Simulation summary

Q: What does transition-state theory on rev-vdW-DF2//r2SCAN+rVV10 (no better than guessing on published processes) give for the initial uptake of MoCl5 after the inhibitor 1,3-dimethylimidazol-2-ylidene (100 Pa; a full layer wherever it stays) on bare W(110) vs. amorphous Si₃N₄ (4.3 nm⁻² NH₂, 4.3 nm⁻² NH) (p_precursor = 10 Pa) (remark: this method missed its lab check on sticking probabilities; first steps on ideal surfaces, not a film's selectivity; one patch of a glass that a learned potential made; the limits are for a further step that takes 1 s or no time; the slab has a lower form; this approach missed its lab check on selectivity; uptake on Si3N4 may be too high; uptake on W(110) may be too high)?
A: The lower limit of log_10[R_uptake(W(110))/R_uptake(Si₃N₄)] at 550 °C is 0.2 and the upper limit of the common logarithm of the uptake rate on W(110) divided by that on Si₃N₄, 550 °C is 1.2.